When Sn₂CdAs₂ (R3̄m, no. 166) (+4.5% shear deformation between [112̄0] and [11̄00]) is calculated with optB86b-vdW, the near-Fermi-level density of states (DOS, window half-width ≈ 0.2 eV) is 0.292 states/eV per atom, the elastic strain energy is 4.586 meV per atom and the shear stress component is 1.315 GPa.